DFT results

HSE06 on r2SCAN geometries predicts that a Zn atom (bonded to 4 O; 3.51 Å from the defect) at interstitial H (charge -1; as a hydroxyl; nearest metals Ga at 2.4 Å, Zn at 2.6 Å, In at 2.8 Å, Ga at 3.1 Å and Zn at 3.3 Å) in InGaZnO$_{4}$ (amorphous) (remark: such values missed their lab check; a learned potential made the glass; metals trap two of the electrons, and in HSE06 such forms are almost never as stable as charge +1; includes a lasting rearrangement of the glass) has a C_Q(⁶⁷Zn) of 32.8 MHz.